Simulation summary

monoclinic HfO2 (P2_1/c, No. 14), substitutional carbon impurity at the oxygen site neighboring the hydrogen interstitial (C_{O}–H_{i}), 3-coordinate O site, mean O–Hf bond length 2.08 Å, spin-only moments 0 μB (charge +1) and 1 μB (charge 0); DD-r2SCAN (remark: it has rearranged away from the named sites; a lower electronic state was found; one charge is never the lowest (negative U); the host also self-traps holes; such values missed their lab check); vertical luminescence energy for valence-band hole capture, initial defect charge 0 1.08 eV
bare Mo(110), C atom (in C4H9S; bonded to 3 H and C) of reacted BuSH (split into C4H9S (on Mo) and H (on Mo)), coverage 0.89 per nm²; r2SCAN on r2SCAN+rVV10 geometries (remark: other products may be lower); initial-state Bader charge of C (no core hole) 0.02 e
α-cristobalite SiO2(101) with 4.9 Si-H per nm², reaction Si-H* + MoCl5 → Si-MoCl4* + HCl, 1.63 nm² cell, gas at 10 Pa; transition-state theory on HSE06-D3(BJ)//r2SCAN+rVV10 (remark: r2SCAN+rVV10 missed its lab check on sticking probabilities; with estimated vibrations); common logarithm of the forward reaction rate coefficient (per second, from the adsorbed state) at 250 °C 0.8
O adatom on clean IrO2(110), adsorbate loading of 0.83 per nm²; rev-vdW-DF2 (remark: the thin slab distorts); shortest O(adsorbate)-Ir(surface) bond length 1.77 Å
amorphous indium gallium oxide with an atomic In:Ga ratio of 2:1, O atom (bonded to 1 In and 2 Ga; 3.05 Å from the defect) at an O vacancy holding one H (charge -1; as H on metal; the missing O was bonded to 2 In and 1 Ga; nearest metals In at 1.8 Å, In at 2.2 Å, Ga at 2.9 Å, Ga at 3.2 Å and Ga at 3.2 Å); r2SCAN (remark: not checked against measurements; a learned potential made the glass; it may ionize in a larger cell; metals trap two of the electrons, and in HSE06 such forms are almost never as stable as charge +1; without the cell's charged background, about 0.2 eV higher per unit of positive charge; with the core hole its sign may differ); O 1s XPS binding energy shift (initial-state approximation) referenced to the mean of all O sites in the defect-free film 0.06 eV; defect-induced initial-state shift in the O 1s binding energy of the same atom -0.07 eV
gaseous TaCl5(C2H4)⁺, doublet, rearranged, cation of: pentachloro(ethylene)tantalum; ωB97X-D3(BJ); vibrational zero-point energy 1.625 eV
interstitial H in amorphous In-Ga-Zn oxide (In:Ga:Zn = 2:2:1), mean over samples; HSE06 + transition-state theory with r2SCAN prefactors (remark: a learned potential made the glass; the activation energy is too high, to judge by measurements); log10 of the defect diffusion coefficient in cm²/s for charge state +1 at 100 °C -18.4; log10 of the defect diffusion coefficient in cm²/s for charge state +1 at 200 °C -14.8; log10 of the defect diffusion coefficient in cm²/s for charge state +1 at 300 °C -12.4; log10 of the defect diffusion coefficient in cm²/s for charge state +1 at 400 °C -10.8
H-terminated Si(100)-(2×1) (one H per dimer atom), C atom (in C4H10AlO; bonded to 3 H and C; one of 2 alike) of the adsorbed product of the step Si-H* + AlMe2(OiPr) → Si-AlMe(OiPr)* + CH4, coverage = 0.85/nm2; r2SCAN on r2SCAN+rVV10 geometries (remark: the product may have lower forms); initial-state Bader charge of C (no core hole) -0.01 e; Bader charge on core-ionised C, counting the hole's positive charge -1.11 e; screening electrons gained by the adsorbate with the core hole (Bader count, which overstates charge transfer) 0.11; range of initial-state C 1s core-level shifts among like atoms (max − min) 0.05 eV
homogeneous gas-phase silylation step MoO2F2 + Si2H6 → MoO2(SiH3)F + SiH3F; PW6B95-D3(BJ)//ωB97X-D3(BJ) (remark: not checked against measurements); activation enthalpy at 298 K relative to the separated reactants on the singlet surface 110.1 kJ/mol
amorphous indium zinc oxide with an atomic In:Zn ratio of 2:1, H on metal at an O vacancy holding one H (charge -1; with two electrons trapped on metals); HSE06 on r2SCAN geometries (remark: such values missed their lab check, which had only other elements; a learned potential made the glass; most sites may ionize in a larger cell; some sites aren't minima in HSE06; most sites include a lasting rearrangement of the glass; most sites are probably less stable than at charge +1); absolute ²H quadrupole coupling constant C_Q, averaged over 4 sites 0.058 MHz; magnitude of the ²H NQCC C_Q, lowest of 4 sites 0.054 MHz; ²H C_Q magnitude (max. of 4 sites) 0.063 MHz; 1σ dispersion in the magnitude of C_Q (e²qQ/h) for ²H over 4 sites 0.004 MHz
gaseous ZnMe(SH)⁺, doublet, cation of: methyl(sulfanyl)zinc; ωB97X-D3(BJ); net Hirshfeld charge on the Zn atom 0.61 e; Hirshfeld charge on the CH₃ ligand -0.05 e; Hirshfeld partial charge of the hydrosulfido ligand 0.43 e; Hirshfeld Nα − Nβ for the Zn atom 0.04; Hirshfeld spin population on CH₃ -0.01; Hirshfeld spin population on the sulfanyl ligand 0.97
oxygen interstitial in a-Ga2O3, peroxo species when q = 0, r(O–Ga) = 1.97, 2.01 Å and, for the partner atom, r(O′–Ga) = 1.88, 2.12 Å; HSE06 (remark: a learned potential made the glass; not checked against measurements, and a related check on crystals missed; a single hole may be bound too weakly; one site in one model); Ec − ε(0/−1) 1.30 eV; Ec − ε(−1/−2) 2.35 eV; ε(0/−1) − Ev 2.38 eV; ε(−1/−2) − Ev 1.33 eV
gas-phase ion-pair formation e⁻ + TeMe(NHMe) → Te(NHMe)⁺ + CH3⁻ + e⁻; r2SCAN-D4//ωB97X-D3(BJ) (remark: not checked against measurements; a ground state's spin is unsure); thermochemical onset at 0 K 9.76 eV
4-layer stack of InSe in AbbA BccB AbbA BccB stacking, stacking read from the bottom up, capitals denote anions, doped in a symmetric double-gate geometry, carrier temperature 300 K, ions clamped, steps taken as upper minus lower vacuum after extrapolating each to halfway between the outermost atomic planes; r2SCAN+rVV10 (remark: this method missed its lab check); out-of-plane potential step at hole sheet concentration ps = 3×10¹³ cm⁻² -0.7 mV; out-of-plane potential step at hole sheet concentration ps = 1×10¹³ cm⁻² -0.1 mV; out-of-plane potential step at hole sheet concentration ps = 0.3×10¹³ cm⁻² -0.6 mV; electrostatic potential jump in the absence of free carriers -1.0 mV; electrostatic potential step at ne = 0.3×10¹³ cm⁻² -0.2 mV; electrostatic potential step at ne = 1×10¹³ cm⁻² 0.1 mV
Si3H8(ads) → SiH3SiH2SiH2(ads) + H(ads) on Si-terminated PtSi(011) (axes b < a < c); rev-vdW-DF2 (remark: this method missed its lab check); activation energy (Ea) relative to the adsorbed reactant state 0.29 eV; apparent activation energy relative to the gas-phase reactant -0.20 eV
AlN(10-10) passivated with NH2 on Al and H on N, one on each top-layer atom, reaction N-H* + AlMe2Cl → N-AlMeCl* + CH4 (first ligand exchange), A = 0.93 nm² per surface cell; r2SCAN+rVV10 (remark: this method missed its lab check on barriers); activation energy from the adsorbed state 1.24 eV; energy of the transition state above the separated reactants -0.58 eV; reverse activation energy from the adsorbed products 2.18 eV